Computed values

Crystal; Space group; Case; Theory; Remark; Substitutional energy [eV]
Cu₃TaTe₄; P4̄3m, No. 215; P-on-Te substitution (P_Te), sublattice concentration 1/16; PBEsol; -; 0.78
Ir₂La₆NiPt; R3, No. 146; Cu-on-Pt substitution (Cu_Pt), sublattice concentration 1/4; HSE06; doubtful: it includes the strain energy of another functional's geometry; 2.42
GeSi₁₂Sn₃; Cm, No. 8; In-on-Sn substitution (In_Sn) (next to 3 Si and 1 Sn), sublattice concentration 1/9; r2SCAN; -; 0.15
post-perovskite GeMgO₃; Cmcm, No. 63; Au-on-Ge substitution (Au_Ge), sublattice concentration 1/6; vdW-DF-C09; doubtful: it includes the strain energy of another functional's geometry; 6.12
rhombohedral Bi; R3̄m, No. 166; Co on a lattice site (Co_Bi), sublattice concentration 1/32; LDA; doubtful: it includes the strain energy of another functional's geometry; 1.86
Cu₉LaSr₂; C2/m, No. 12; Zn-on-Cu substitution (Zn_Cu) (site 3 of 3), sublattice concentration 1/27; PET-OMAD-S (machine-learned potential); -; -0.37
PdTa; P4/nmm, No. 129; Sb-on-Ta substitution (Sb_Ta), sublattice concentration 1/16; r²SCAN+SOC; -; 0.34
AuK₅P₂; P6₃/mmc, No. 194; Cs-on-K substitution (Cs_K) (next to 7 K and 4 P), sublattice concentration 1/30; PBEsol; -; 0.03